First-principles data

LaInO(100) surface in P4/nmm, film 8.1 angstroms in thickness by r²SCAN → nearest-neighbor distance averaged over all atoms 2.537 Å, vertical distance between the film's topmost and bottommost nuclei 6.120 Å, minimum interatomic distance 2.269 Å
TaAu₂Cu(110) surface in P4/mmm, film 4.1 angstroms in thickness by r²SCAN → nearest-neighbor distance averaged over all atoms 2.658 Å, vertical distance between the film's topmost and bottommost nuclei 2.184 Å, minimum interatomic distance 2.633 Å
Ti₃Zr₂C₂N₃(100) surface in C2/m, film 17.9 angstroms in thickness by r²SCAN → nearest-neighbor distance averaged over all atoms 2.113 Å, vertical distance between the film's topmost and bottommost nuclei 16.85 Å, minimum interatomic distance 1.964 Å
Cs₂RbNbOF₅(100) surface in I4mm, film 6.6 angstroms in thickness by r²SCAN → nearest-neighbor distance averaged over all atoms 2.243 Å, vertical distance between the film's topmost and bottommost nuclei 5.365 Å, minimum interatomic distance 1.780 Å
HfOsAs(101̄0) surface in P6̄2m, film 11.3 angstroms in thickness by GGA-PBEsol (remark: doubtful: the cells may differ in a second way, such as a distortion that only some of them made, so their differences needn't come from the stated change) → nearest-neighbor distance averaged over all atoms 2.559 Å
Ti₅Ru₆Al(001) surface in Immm, film 19.3 angstroms in thickness by r²SCAN → nearest-neighbor distance averaged over all atoms 2.589 Å, vertical distance between the film's topmost and bottommost nuclei 17.27 Å, minimum interatomic distance 2.524 Å
Sr2CaAg6, (10-10) film, about 7 Å thick ({11-20} on the underlying hexagonal axes), with Cd for the outermost Ag by GGA-PBEsol → nearest-neighbor distance averaged over all atoms 2.925 Å, separation of the outermost nuclei along the surface normal 4.998 Å, nearest-neighbor distance between a substituted site and the rest of the film 2.814 Å
SrNi4Sn2, (101) film, about 8 Å thick, with Pt for the outermost Ni by GGA-PBEsol → nearest-neighbor distance averaged over all atoms 2.561 Å, separation of the outermost nuclei along the surface normal 7.645 Å, nearest-neighbor distance between a substituted site and the rest of the film 2.442 Å
Mg₄Rh₂SnGe(112̄0) surface in P6̄m2, film 8.8 angstroms in thickness by r²SCAN → nearest-neighbor distance averaged over all atoms 2.609 Å, vertical distance between the film's topmost and bottommost nuclei 7.795 Å, minimum interatomic distance 2.348 Å
CaPdBi, (110) film, about 7 Å thick, with La for the outermost Ca by GGA-PBEsol → nearest-neighbor distance averaged over all atoms 2.844 Å, separation of the outermost nuclei along the surface normal 4.988 Å, nearest-neighbor distance between a substituted site and the rest of the film 2.907 Å
LaMn₃Ge₂(101̄0) surface in P6₃/mmc, film 10.5 angstroms in thickness by GGA-PBEsol (remark: doubtful) → nearest-neighbor distance averaged over all atoms 2.517 Å, vertical distance between the film's topmost and bottommost nuclei 9.705 Å, minimum interatomic distance 2.349 Å
AuAg2Sn4 in C2/m, (001) surface, 11.0 Å film by r²SCAN → nearest-neighbor distance averaged over all atoms 2.815 Å, vertical distance between the film's topmost and bottommost nuclei 9.059 Å, minimum interatomic distance 2.770 Å
CoCu₂Al₂(110) surface in I4mm, film 4.2 angstroms in thickness by r²SCAN → nearest-neighbor distance averaged over all atoms 2.471 Å, vertical distance between the film's topmost and bottommost nuclei 2.284 Å, minimum interatomic distance 2.451 Å
CaMgAgGa(110) surface in F4̄3m, film 12.2 angstroms in thickness by r²SCAN → nearest-neighbor distance averaged over all atoms 2.915 Å, vertical distance between the film's topmost and bottommost nuclei 10.60 Å, minimum interatomic distance 2.868 Å
KPbBi(101̄0) surface in P6₃mc, film 12.1 angstroms in thickness by r²SCAN → nearest-neighbor distance averaged over all atoms 3.223 Å, vertical distance between the film's topmost and bottommost nuclei 11.41 Å, minimum interatomic distance 2.994 Å
Ca₂Pd₃(110) surface in Cmce, film 7.0 angstroms in thickness by r²SCAN → nearest-neighbor distance averaged over all atoms 2.725 Å, vertical distance between the film's topmost and bottommost nuclei 5.870 Å, minimum interatomic distance 2.602 Å